DFT results

With r²SCAN, we obtain for ordered Cd0.8Hg0.2S0.2Se0.8 (Imm2) a calculated largest Eg near the Fermi energy of 0.725 eV and a calculated HOMO-LUMO gap of 0.725 eV. Calculations on a neutral Zr antisite on the Ti site (Zr_Ti) (site 2 of 3) in ordered Zr0.25Ti0.75Fe (P4/mmm) (32-atom cell, μi = μi(pure element)) with r²SCAN yield a ΔEf of 0.66 eV. With LDA, we obtain for a sheet of H4NI (P4/nmm) (1 layer) a conduction-band effective mass of 0.52 m_0. Calculations on the HgGa4Sb4Te(11-20) surface (R3m) (4.4 Å thick layer) with HSE06 yield a surface energy σ of 0.33 J/m2. With HSE06, we obtain for In3AlN3P (Cm) a calculated smallest valence-to-conduction band gap at the same k-point of 1.068 eV. Calculations on the (001) surface of WInO4 (P21/c) (8.0 Å film) with PET-OMAD-S (machine-learned potential) yield a surface energy σ of 1.01 J/m2. Calculations on ordered In0.2Al0.8P (I-4) with rMS-RPBEl (remark: doubtful) yield a conduction-band effective mass of 0.33 m_0. Calculations on Si substituting for P (site 3 of 3) in In2NP (Cm) (1 in 9) with MACE-MPA-0 (machine-learned potential) yield a ΔE_sub of 1.35 eV. With HSE06, we obtain for ordered Zr2Al0.5In0.5 (Amm2) a calculated band-gap energy of 0.00 eV. With HSE06, we obtain for a neutral Cl vacancy in Rb2AuCl (R-3m) (28-atom cell) (remark: doubtful: the moment doesn't fit the electron count, so bands are partly filled on this k-mesh) a calculated largest Eg near the Fermi energy of 2.378 eV, a calculated HOMO-LUMO gap of 0.000 eV, a net magnetic moment of the simulation cell (spin only) of 0.750 μ_B and a maximum local spin moment of 0.007 μ_B. With PET-OMat-S (machine-learned potential), we obtain for a neutral vacant Zn site (Va_Zn) in Cu4ZnAl3 (Pmma) (32-atom cell, μi = μi(pure element)) a ΔEf of 0.85 eV. With r²SCAN, we obtain for a neutral vacant Cr site (Va_Cr) (4-fold site) in KCr3O8 (P-1) (36-atom supercell) a net magnetic moment of the simulation cell (spin only) of 5 μ_B and a maximum local spin moment of 2.383 μ_B. With EV93, we obtain for the wolframite-type gallium orthoniobate(010) surface (11.1 Å thick layer) an electron affinity χ of 3.78 eV. With MS-PBEl, we obtain for Ba6PN2 (P-1) an electronic density of states near the Fermi level (within about 0.4 eV) of 0.507 states/eV per atom. With HISS, we obtain for the orthorhombic CaVO3(100) surface (Pnma) (8.0 Å thick layer) a maximum local spin moment of 0.906 μ_B. With LDA, we obtain for the Ir3Co4(11-20) surface (R-3m) (5.2 Å thick layer) a WF of 4.71 eV. With HSE06, we obtain for TiWO3 (C2/m) (remark: doubtful: it includes the strain energy of another functional's geometry) a formation energy of -2.14 eV/atom. Calculations on the ordered In0.6Ga0.4As0.6Sb0.4(100) surface (Imm2) (8.6 Å thick layer) with HSE06 yield an electron affinity χ of 3.70 eV. With HSE06, we obtain for the Co3GaAl2(110) surface (P4/mmm) (4.0 Å thick layer) (remark: doubtful) a WF of 4.37 eV. With PBEsol, we obtain for a neutral native Cs interstitial (Cs_i) in CsLaIn2Br6 (R3) (30-atom supercell) a net magnetic moment of the simulation cell (spin only) of 1 μ_B and a maximum local spin moment of 0.215 μ_B. Calculations on ZrAg2 (I4/mmm) with BEEF-vdW yield an electronic density of states near the Fermi level (within about 0.4 eV) of 0.568 states/eV per atom. Calculations on the ZrIrAs(10-10) surface (P-62m) (5.7 Å thick layer) with HSE06 (remark: doubtful: the cells may differ in a second way, such as a distortion that only some of them made, so their differences needn't come from the stated change) yield a WF of 3.75 eV. Calculations on a neutral S antisite on the Ga site (S_Ga) in Mg2Ga2S5 (P-3m1) (36-atom supercell) with r²SCAN+D3(BJ) yield an average outward movement of the atoms coordinating the defect site of 0.149 Å and a maximum host-atom displacement of 0.437 Å. With r²SCAN, we obtain for Ni4Cu (I4/mmm) a polycrystalline longitudinal sound velocity of 5.969 km s⁻¹, a polycrystalline shear wave velocity of 3.180 km s⁻¹ and a Debye temperature derived from elastic moduli of 480.3 K.